Computed values

compound	symmetry	case	method	workfunction [eV]
WGeSi	I4mm	(1 1 0) facet, 9.2 Å film	rev-vdW-DF2	4.6